Crystal  Case  Method  Remark  Bond length O-Ir [Å]  Bond length O-C (to the adsorbate) [Å]
Ir(111), with a quarter layer of O in fcc hollows (2×2)  surface O atom (bonded to Ir, and to C of the adsorbate; 0.8 Å above the adsorbate-free surface's top heavy atom) beside intact adsorbed CoCp(CO)2, coverage 0.98 per nm²  r²SCAN+rVV10  partly dissociated, with a bond stretched by over 18%; at best metastable, as a reacted form is lower; a bond of the surface opens  2.02  1.31